Simulation summary

formula, symmetry, system, theory, remark, result
cubic barium tin oxide, -, "erbium dopant on a barium site, 1 in 8", PBEsol, doubtful, net spin magnetisation per cell 2.518 μ_B; maximum local spin moment 2.535 μ_B
Ba2ZrPdO6, Fm-3m, "neutral zirconium vacancy, 40-atom cell", PBEsol, -, net spin magnetisation per cell 4 μ_B; maximum local spin moment 0.386 μ_B
SrB2MnO6, R-3, "neutral interstitial manganese, 40-atom cell", r2SCAN+rVV10, -, net spin magnetisation per cell 19 μ_B; maximum local spin moment 4.143 μ_B
GeBi2Se4, R-3m, "titanium dopant on a bismuth site, 1 in 8", HLE17, -, net spin magnetisation per cell 1 μ_B; maximum local spin moment 1.063 μ_B
LiZnCl3, C2/m, "neutral Zn vacancy, 30-atom cell", rVV10, -, net spin magnetisation per cell 2 μ_B; maximum local spin moment 0.834 μ_B
Rb2Mn3Se4, Ibam, "neutral interstitial rubidium, 36-atom cell", optB88-vdW, not the ground state, net spin magnetisation per cell 59 μ_B; maximum local spin moment 4.487 μ_B
K2LiBO3, C2, "mercury dopant on a boron site, 1 in 4", LDA, -, net spin magnetisation per cell 1 μ_B; maximum local spin moment 0.415 μ_B
Ca3NSb, P6_3/mmc, "tin dopant on an antimony site, 1 in 6", TASK, doubtful, net spin magnetisation per cell 0.113 μ_B; maximum local spin moment 0.018 μ_B
ZrNb2Fe9, R-3m, "neutral nitrogen interstitial, 36-atom cell", HSE06, -, net spin magnetisation per cell 59.39 μ_B; maximum local spin moment 2.849 μ_B
Cs2GeSe3, C2/m, "iodine dopant on a selenium site (site 1 of 3), 1 in 18", PBEsol, -, net spin magnetisation per cell 0.997 μ_B; maximum local spin moment 0.110 μ_B
CsNi2F6, I41/amd, "neutral Cs vacancy, 36-atom cell", HSE12s, -, net spin magnetisation per cell 11 μ_B
thortveitite (Sc2Si2O7), C2/m, "Ir substituting for Si, 1 in 8", r2SCAN+D3(BJ), -, net spin magnetisation per cell 1 μ_B; maximum local spin moment 0.463 μ_B
CuCrGeS4, C2/m, "neutral germanium vacancy, 28-atom cell", LDA, doubtful, net spin magnetisation per cell 0.316 μ_B; maximum local spin moment 2.376 μ_B
SrNbNO2, P4mm, "carbon dopant on a nitrogen site, 1 in 8", PBEsol, doubtful, net spin magnetisation per cell 0.333 μ_B; maximum local spin moment 0.099 μ_B
NaH2S2O4, C2, "bromine dopant on a sulfur site (3-fold site), 1 in 8", r²SCAN, -, net spin magnetisation per cell 1 μ_B; maximum local spin moment 0.322 μ_B
SnCr2Te4, I4_1/amd, "neutral tellurium vacancy, 28-atom cell", r2SCAN+rVV10, "doubtful: the moment doesn't fit the electron count, so bands are partly filled on this k-mesh", net spin magnetisation per cell 27.22 μ_B; maximum local spin moment 3.782 μ_B
Ba2V3O9, P2_1, "tungsten dopant on a vanadium site (site 2 of 3), 1 in 6", r2SCAN+D3(BJ)-ATM, -, net spin magnetisation per cell 3 μ_B; maximum local spin moment 1.227 μ_B
ZrTiSe4, P2/m, "Gd substituting for Zr, 1 in 4", HSE06+D3(BJ), -, net spin magnetisation per cell 6.902 μ_B; maximum local spin moment 6.874 μ_B
strontium metatantalate (SrTa2O6), Pnma, "sodium dopant on a strontium site, 1 in 4", r2SCAN-L, -, net spin magnetisation per cell 1 μ_B; maximum local spin moment 0.120 μ_B
LiCd2InTe4, I-42m, "tin dopant on an indium site, 1 in 4", HSE06, doubtful, net spin magnetisation per cell 0.500 μ_B; maximum local spin moment 0.082 μ_B
WAlO4, C2/m, "scandium dopant on a tungsten site, 1 in 6", LDA, -, net spin magnetisation per cell 1 μ_B; maximum local spin moment 0.355 μ_B
manganese carbodiimide (MnCN2), R-3m, "oxygen dopant on a nitrogen site, 1 in 16", DD-RSH-CAM, doubtful, net spin magnetisation per cell 0.000 μ_B; maximum local spin moment 4.622 μ_B
HfTiSi2O8, Pm, "Er substituting for Hf, 1 in 4", r²SCAN, doubtful, net spin magnetisation per cell 3.132 μ_B; maximum local spin moment 3.010 μ_B
antifluorite lithia, -, "iron dopant on a lithium site, 1 in 32", TASK, -, net spin magnetisation per cell 3 μ_B; maximum local spin moment 2.675 μ_B